With GGA-PBEsol, we obtain for rhombohedral ordered RbAu<sub>3</sub>Sn<sub>0.5</sub>Ge<sub>0.5</sub> (space group R3m) a ΔE<sub>f</sub> of -0.18 eV per atom. Calculations on tetragonal Cu<sub>6</sub>CoNb<sub>2</sub>Ti (space group P4mm) with DFT-LDA yield a ΔE<sub>f</sub> of 0.01 eV per atom.